crystal  space group  case  theory  remark  result
Ga substituting for W in amorphous W36Si14N50  -  averaged over sites  RPBE on r2SCAN geometries  not checked against measurements; a learned potential made the glass; the glass settled further at some sites  site-substitution energy against elemental bulk Ga and W 0.20 eV
h-BN  -  N–N defect pair (N(B)–N(B)), at the measured lattice, charge 0, atom: N with 3 N at 1.46 to 1.52 Å, part of the defect  r2SCAN ΔSCF  such values missed their lab check  N 1s XPS chemical shift relative to the defect-free host 3.53 eV; initial-state component of the nitrogen 1s XPS chemical shift, referenced to the defect-free host 3.92 eV; final-state contribution to the N 1s core-level shift relative to the perfect crystal -0.39 eV
the reaction Rh(acac)3(g) + 3/2 chd(g) → Rh(s) + 3 Hacac(g) + 3/2 C6H6(g)  -  Hacac: acetylacetone (enol), acac: acetylacetonate, chd: 1,3-cyclohexadiene  r2SCAN+rVV10//rev-vdW-DF2  this method missed its lab check, putting depositions too far uphill  ΔE_elec of reaction -0.76 eV; reaction free energy at 200 °C with each gas at 1 bar -2.59 eV; reaction free energy at 300 °C with each gas at 1 bar -2.93 eV; reaction free energy at 400 °C with each gas at 1 bar -3.26 eV
diamond cubic Si  Fd-3m  In–Te defect pair (In(Si)–Te(Si)), net magnetization 0 μB (q = +1), 1 μB (q = 0)  HISS + one-dimensional multiphonon theory with HSE06 coupling  depends on the cell's size; from an extrapolated curve; near or past the s-wave limit, so it only shows fast capture; such values missed their lab check badly, and real capture can be far faster  electron capture cross-section σn at 300 K via direct multiphonon emission, defect charge q = +1 before capture 3.2e-13 cm²
intermediate complex in the ligand exchange MoHCl3 + AlH3 → MoH2Cl2 + AlH2Cl in the gas phase  -  S = 1, with both the original and the newly formed bonds  ωB97X-D3(BJ)  -  length of the Mo–Cl bond that is cleaved in the reaction 2.39 angstrom; Mo-Cl MBO (bond broken on reaction) 0.66; length of the Al–H bond that is cleaved in the reaction 1.70 angstrom; Al-H MBO (bond broken on reaction) 0.44; Mo–H distance (bond formed in the reaction) 1.81 angstrom; Mo-H Mayer bond order (bond formed by the reaction) 0.48
hydrogenated amorphous silicon carbide (SiC:H) with 42% H (modelled as Si40C44H60)  -  reaction Si-CH3 + H2S → Si-SH + CH4 of one molecule with one Si-CH3 bond, at one 1.87 Å bond picked for a low transition state, with the attacked Si bonded to 1 H and 3 C, and the leaving C to 3 H and 1 Si at angles of 107°, 112° and 114° to the bond  r2SCAN on r2SCAN+rVV10 geometries  the same calculation in r2SCAN+rVV10 missed its lab check on reaction energies; the glass is a bond-switching model  energy of reaction (referenced to the free gas and pristine glass, with the byproduct desorbed to the gas phase, negative when favorable) -0.77 eV
near-interfacial V_O in an amorphous La2O3/SiO2 bilayer, both layers amorphous  -  5.9 Å into the amorphous SiO2 from interface 1, total charge 0, reaction: Si-Si + H2O → Si-OH + H-Si  r2SCAN meta-GGA  one path at one site in one model; not checked against measurements  energy of the initial state with respect to the neutral site plus free H2O -0.42 eV; ETS relative to neutral site + H2O(g) 0.70 eV; energy change from the isolated neutral site and gaseous H2O to the final state -1.67 eV
gallium zinc oxide (amorphous, 2 Ga per 1 Zn)  -  O atom (bonded to 3 Ga and 1 Zn at 1.86 to 2.17 Å), pristine, quenched model 6  r2SCAN meta-GGA  such values missed their lab check; a learned potential made the glass  ¹⁷O quadrupolar coupling constant C_Q -2.00 MHz; quadrupolar asymmetry parameter ηQ 0.69